First-principles data

- aqueous conversion of [Co(C2H2N3)(H2O)5]⁺ (octahedral, quartet, ligand bound by 1 ring N) to [Co(C2H3N3)(OH)(H2O)3]⁺ (trigonal bipyramidal, quartet, ligand bound by 1 ring N, protonated at ring N), balanced by liquid water; ligand, in any protonation state: 1,2,4-triazole: PBE0-D3(BJ)/SMD//B3LYP-D4 with no outer waters (remark: not checked against measurements) standard Gibbs energy change at 25 °C 19.4 kJ/mol